Calculated properties

Crystal	Symmetry	Case	Theory	Remark	Result	lab value
chalcopyrite CuAlS₂	-	-1.5% biaxial strain in the (110) plane	GLLB-SC	-	calculated smallest direct gap 3.868 eV	unstrained CuAlS2 (chalcopyrite, I-42d): band gap 3.5 eV (298 K)
NbNiSn	No. 216	at 1.5 GPa	r2SCAN+rVV10	-	calculated band gap Eg 0.0 eV	-
BeCd₃Te₄	No. 38	-	vdW-DF2	-	atomic volume 35 Å^3/atom	-
Ta2NiAl3	R-3m	-	EAM (force field)	doubtful: it relaxed to a cell whose proportions differ from the given one's by over 8%	B0 123 GPa	-
NbTiN₂	No. 26	on the lattice of NbMoN2	r2SCAN	-	intrinsic resistivity at 300 K 55 μΩ-cm	-
Zr₃S₂Se₄	No. 146	-	DD-RSH-CAM	-	calculated band gap Eg 1.3 eV	-
LaLiSTe	No. 166	+0.75% biaxial strain in the (10-10) plane	r2SCAN	-	energy relative to the unstrained structure 0.648 meV per atom; average in-plane stress (tensile positive) 0.492 GPa	-
Hg₃SSeTe	No. 44	-	r2SCAN	-	lattice parameter a 4.425 angstrom; unit cell dimension b 4.425 angstrom; unit cell dimension c 18.52 angstrom; ρ_calc 7.697 g/cm^3; ⟨dNN⟩ 2.665 angstrom	-
NiMoO3	R-3	+1% biaxial strain in the (0001) plane	PBEsol+DMFT	-	largest paramagnetic-state d-shell local moment at long times 1.741 μB; maximum instantaneous local moment of a d shell 1.846 μB	-
FeB-type HfSi	-	-	r2SCAN	-	B0 162 GPa	-
GaAl₆P₂As₅	No. 160	-	PET-OMat-S (machine-learned potential)	-	atomic volume 23 Å^3/atom	-
Y₂NiCu	No. 38	-	r2SCAN	-	E_f -0.3 eV atom⁻¹	-
ordered In₀.₇₅Al₀.₂₅P	No. 160	-	HISS	-	atomic volume 24 Å^3/atom	-
ScGe	No. 63	+4.5% shear strain between [001] and [100]	HSE06	-	calculated band gap Eg 0.0 eV	-
BaGa₃Si	No. 107	-	PBEsol	-	C33 107.5 GPa; C44 54.46 GPa; ν_VRH 0.218; polycrystalline longitudinal sound velocity 4.438 km s⁻¹; transverse acoustic velocity vT in polycrystalline form 2.666 km s⁻¹; Debye characteristic temperature from elastic data 316.9 K	-
ScLiGaAl	Pmmm	-	HSE06	-	atomic volume 17 Å^3/atom	-